{"compound": "ferroelectric Pca2_1 HfO2(001) film sandwiched between W(110) electrodes under short-circuit conditions", "system": "8 cation planes thick, bcc W strained to fit the film, abrupt single-domain model, polarization counted from cubic fluorite, with 1/2 O removed and 1/2 N added for each outermost cation at its top interface, polarized away from the top interface, at the interface that the polarization points away from", "method": "r2SCAN+rVV10", "remark": "not checked against measurements", "areal number density of film O to electrode W contacts [per nm²]": 8.9, "shortest distance from a film oxygen atom to an electrode tungsten atom [Å]": 2.05, "avg. contact length, film O to electrode W [Å]": 2.16, "areal number density of film N to electrode W contacts [per nm²]": 11.5, "shortest distance from a film nitrogen atom to an electrode tungsten atom [Å]": 2.06, "avg. contact length, film N to electrode W [Å]": 2.13}